Computed values

optB88-vdW//rev-vdW-DF2 run on Ti(NH2)Cl adsorbed on N/Ti-terminated TiN(100) (remark: the same calculation in rev-vdW-DF2 missed its lab check) finished: formation energy ΔEf with respect to solid titanium and gaseous HCl, NH3 and H2 = -3.12 eV
optB88-vdW//rev-vdW-DF2 run on CH2C(CH2)NH2 adsorbate on Ni-terminated δ-Ni2Si(100) (lattice axes b < a < c) (remark: the same calculation in rev-vdW-DF2 missed its lab check) finished: energy of formation from CH4(g), NH3(g) and H2(g) = 1.90 eV
RPBE//rev-vdW-DF2 run on SiH2CH3 adsorbed on Co/Si-terminated CoSi(100) (remark: the same calculation in rev-vdW-DF2 missed its lab check) finished: energy of formation from CH4(g), SiH4(g) and H2(g) = -0.24 eV
hybrid DFT (HSE06) run on Cl_i in a-In-Ga-Zn-O (In:Ga:Zn = 3:2:1), site average, EF at the conduction-band edge, referenced to ½Cl2 (remark: a learned potential made the glass; not checked against measurements) finished: formation energy at charge -1 = -0.34 eV